Simulation summary

LaDyCo₄B₂C₂ [#38], 1/1 superlattice
functional: DFT-PBEsol
remark: not the ground state
ρ: 8.218 g/cm^3
average nearest-neighbor distance: 2.123 Å
cell length a: 4.840 Å
b: 4.840 Å
lattice constant c: 10.05 Å
average distance d_avg from Dy to the 22 nearest atoms: 3.092 Å

Cu₂CrSbTe₄ [#166], 2/2 superlattice
functional: DFT-r2SCAN
ρ: 5.412 g/cm^3
average nearest-neighbor distance: 2.546 Å
cell length a: 4.232 Å
lattice constant c: 96.28 Å
average distance d_avg from Cr to the 6 nearest atoms: 2.808 Å
average distance d_avg from Sb to the 6 nearest atoms: 3.033 Å

BaSrS₆ [#7], 2/2 superlattice
functional: DFT-HSE06
ρ: 3.195 g/cm^3
average nearest-neighbor distance: 2.313 Å
cell length a: 5.386 Å
b: 14.25 Å
lattice constant c: 7.437 Å
β (conventional cell): 130.5 deg

U₂SbAsSe₂ [#115], 1/1 superlattice
functional: DFT-PBEsol
ρ: 10.36 g/cm^3
average nearest-neighbor distance: 2.869 Å
cell length a: 3.998 Å
lattice constant c: 8.325 Å
average distance d_avg from Sb to the 8 nearest atoms: 2.979 Å
average distance d_avg from As to the 8 nearest atoms: 2.979 Å

K₂AlInSb₂ [#8], 1/1 superlattice
functional: DFT-HSE06
ρ: 3.689 g/cm^3
average nearest-neighbor distance: 2.980 Å
cell length a: 11.39 Å
b: 4.535 Å
lattice constant c: 8.200 Å
β (conventional cell): 99.72 deg

Mn₄BC [#57], 2/2 superlattice
functional: DFT-PBEsol
ρ: 8.005 g/cm^3
average nearest-neighbor distance: 2.082 Å
cell length a: 9.727 Å
b: 4.862 Å
lattice constant c: 4.256 Å
average distance d_avg from B to the 10 nearest atoms: 2.129 Å

Zr₄Ni [#87]
functional: DFT-r2SCAN
ρ: 6.917 g/cm^3
average nearest-neighbor distance: 2.791 Å
cell length a: 7.886 Å
lattice constant c: 3.271 Å

Zr4SiGe [P4/mbm], 2 + 2 superlattice
functional: DFT-r2SCAN
ρ: 6.533 g/cm^3
average nearest-neighbor distance: 2.773 Å
cell length a: 6.654 Å
lattice constant c: 10.69 Å
average distance d_avg from Si to the 10 nearest atoms: 2.797 Å
average distance d_avg from Ge to the 10 nearest atoms: 2.824 Å

ZrTaNbN [#99], 1/1 superlattice
functional: DFT-r2SCAN
ρ: 10.21 g/cm^3
average nearest-neighbor distance: 2.315 Å
cell length a: 3.319 Å
lattice constant c: 11.19 Å
average Ta nearest-neighbor distance: 2.466 Å
average Nb nearest-neighbor distance: 2.460 Å

SnSeS [#164], 4/4 superlattice
functional: HSE06+D3
ρ: 5.086 g/cm^3
average nearest-neighbor distance: 2.628 Å
cell length a: 3.730 Å
lattice constant c: 24.90 Å
average distance d_avg from Se to the 3 nearest atoms: 2.677 Å
average distance d_avg from S to the 3 nearest atoms: 2.580 Å

BaSr2TeSe2 [Cc]
functional: DFT-HSE06
ρ: 4.723 g/cm^3
average nearest-neighbor distance: 3.172 Å
cell length a: 8.024 Å
b: 13.90 Å
lattice constant c: 8.000 Å
β (conventional cell): 109.5 deg

Pb2SeS [R-3m], 2 + 2 superlattice
functional: DFT-r2SCAN
ρ: 7.779 g/cm^3
average nearest-neighbor distance: 3.028 Å
cell length a: 4.297 Å
lattice constant c: 42.09 Å
average distance d_avg from S to the 6 nearest atoms: 3.001 Å
average distance d_avg from Se to the 6 nearest atoms: 3.076 Å